formula	symmetry	method	calculated band gap [eV]	experiment
NbSe2	P42/mnm, No. 136	HISS	0.00	NbSe2 (trigonal prismatic polymorph): band gap = 0 eV (a metal, no gap)